Calculated properties

Task: estimate the r2SCAN+rVV10 result for tetragonal YNi2Al (space group #123) (remark: doubtful: it includes the strain energy of another functional's geometry).
Answer: ΔE_f -0.4 eV per atom

Q: What does HSE06 hybrid DFT give for hexagonal Li5Ag (space group #189)?
A: The ΔE_f is -0.1 eV per atom.

Q: What does DFT-LDA give for hexagonal La2PtCuGe2 (space group #187)?
A: The ΔE_f is -0.9 eV per atom.

Task: estimate the GGA-PBEsol result for orthorhombic MgZn2O3 (space group #44).
Answer: ΔE_f -1.9 eV per atom

Task: estimate the MS-B86bl result for SiS2F5 (space group C2/m) (remark: doubtful: it includes the strain energy of another functional's geometry).
Answer: ΔE_f -1.8 eV per atom

Q: What does MACE-MPA-0+D3(BJ) (machine-learned potential) give for rhombohedral BiAsSe3 (space group #160)?
A: The ΔE_f is -0.3 eV per atom.

Task: estimate the optB86b-vdW result for tetragonal ordered Hf0.25Ti0.25Zr1.5Pd (space group #107) (remark: doubtful: it includes the strain energy of another functional's geometry).
Answer: ΔE_f -0.5 eV per atom

Q: What does r2SCAN+D3(BJ) give for TiSnPtSe6 (space group P3m1)?
A: The ΔE_f is -0.7 eV per atom.

Task: estimate the RPA@r2SCAN result for tetragonal Ca2RuGaN (space group #123).
Answer: ΔE_f -0.4 eV per atom

Task: estimate the GGA-PBEsol result for tetragonal YAg3Ge (space group #99).
Answer: ΔE_f -0.3 eV per atom

Q: What does r2SCAN meta-GGA give for orthorhombic Mg2ZnSTe2 (space group #44)?
A: The ΔE_f is -1.0 eV per atom.

Task: estimate the GGA-PBEsol result for cubic Ta2WRu (space group #225).
Answer: ΔE_f -0.3 eV per atom

Q: What does GGA-PBEsol give for tetragonal V2CuPd5 (space group #139)?
A: The ΔE_f is -0.2 eV per atom.

Q: What does r2SCAN meta-GGA give for monoclinic Y3ZnCd2In6 (space group #12)?
A: The ΔE_f is -0.5 eV per atom.

Q: What does SG4 give for monoclinic Ag4InBi3Sb4 (space group #6)?
A: The ΔE_f is 0.0 eV per atom.

Task: estimate the BEEF-vdW result for tetragonal TaNi6Tl (space group #123).
Answer: ΔE_f -0.1 eV per atom

Task: estimate the r2SCAN meta-GGA result for rhombohedral Pb3GeS3Se (space group #160).
Answer: ΔE_f -0.5 eV per atom

Q: What does r2SCAN meta-GGA give for Mo2Ga2C (space group P63/mmc)?
A: The ΔE_f is -0.2 eV per atom.

Task: estimate the r2SCAN+SOC result for trigonal YPd2CuGa2 (space group #164).
Answer: ΔE_f -0.7 eV per atom

Q: What does AM05 give for orthorhombic CsCoS2 (space group #71) (remark: doubtful: it includes the strain energy of another functional's geometry)?
A: The ΔE_f is -0.7 eV per atom.

In the lab, WO2 (monoclinic, P21/c) shows a formation enthalpy of -589.5 kJ/mol (298 K).
Q: What does DFT-LDA give for tetragonal tungsten(IV) oxide (WO2) (space group #139) (remark: doubtful: it includes the strain energy of another functional's geometry)?
A: The ΔE_f is -1.9 eV per atom.

Q: What does rMS-RPBEl give for orthorhombic Zn2PtO4 (space group #65)?
A: The ΔE_f is -0.8 eV per atom.

Q: What does PET-OMat-S (machine-learned potential) give for tetragonal Fe2CrCSn (space group #123)?
A: The ΔE_f is 0.0 eV per atom.

Task: estimate the AM05 result for orthorhombic MnCuPtAu (space group #47) (remark: doubtful: it includes the strain energy of another functional's geometry).
Answer: ΔE_f -0.1 eV per atom

Task: estimate the BLYP result for monoclinic BaSrCdTeO6 (space group #8).
Answer: ΔE_f -2.0 eV per atom

Q: What does GGA-PBEsol give for cubic MgLaAgIn (space group #216)?
A: The ΔE_f is -0.4 eV per atom.

Q: What does r2SCAN meta-GGA give for trigonal ordered Cd0.5Zn0.5Se0.25Te0.75 (space group #156)?
A: The ΔE_f is -0.6 eV per atom.

Q: What does r2SCAN+D3(BJ)-ATM+SOC give for tetragonal BaAlAu2Ga (space group #119)?
A: The ΔE_f is -0.6 eV per atom.

Task: estimate the PET-OMat-S (machine-learned potential) result for monoclinic Ag2CdGeSe3Te (space group #8).
Answer: ΔE_f -0.3 eV per atom

Q: What does HSE06 hybrid DFT give for double perovskite Cs2NaScBr6 (space group Fm-3m)?
A: The ΔE_f is -2.0 eV per atom.

Task: estimate the r2SCAN meta-GGA result for CdZn2Se2Te (space group Cmc21).
Answer: ΔE_f -0.7 eV per atom

Task: estimate the DFT-LDA result for cubic SrMgAgBi (space group #216).
Answer: ΔE_f -0.4 eV per atom